Calculated properties

| Formula | System | Functional | Remark | Fermi contact term a_iso for ⁶⁷Zn [MHz] | Principal ⁶⁷Zn HFCC (smallest in magnitude) [MHz] | Intermediate-magnitude ⁶⁷Zn A-tensor principal component [MHz] | ⁶⁷Zn hyperfine principal value (largest in magnitude) [MHz] |
|---|---|---|---|---|---|---|---|
| InGaZnO4 with an amorphous structure | Zn atom (neighbours O at 1.91, 1.93 and 1.95 Å; nearest metal In at 2.92 Å; 2.03 Å from the defect) at an O vacancy (charge +1; the missing O was bonded to 1 In and 3 Zn; nearest metals Zn at 2.0 Å, In at 2.1 Å, Zn at 2.2 Å, Zn at 2.5 Å and Zn at 3.4 Å) | HSE06 on r²SCAN geometries | not checked against measurements; a learned potential made the glass; it may ionize in a larger cell; the isotropic part lacks core polarization; this form is never the stable one in HSE06 | 48.0 | 44.9 | 46.5 | 52.6 |
| amorphous oxide of Ga and Zn in the atomic ratio 1:5 | Zn atom (neighbours O at 1.94, 1.96 and 1.98 Å; H at 1.72 and 1.82 Å; nearest metal Ga at 3.05 Å; 1.72 Å from the defect) at an O vacancy holding two H (charge +1; as two H on metals; the missing O was bonded to 2 Ga and 1 Zn; nearest metals Ga at 1.7 Å, Zn at 1.8 Å, Ga at 2.9 Å, Zn at 3.5 Å and Zn at 3.5 Å) | DFT-r2SCAN | a learned potential made the glass; the isotropic part lacks core polarization; this form is never the stable one in HSE06 | -70.5 | -52.2 | -69.4 | -89.9 |